DFT results

Q: What does r2SCAN give for Hg3S2Se in P63mc (+2% biaxial strain in the (0001) plane)?
A: The ε_⊥ (normal to the (0001) plane) is -1.776 %.

Task: estimate the r2SCAN result for AlNiLa in P-62m ((0001)-plane biaxial strain: +1.6%).
Answer: ε_⊥ (normal to the (0001) plane) -1.717 %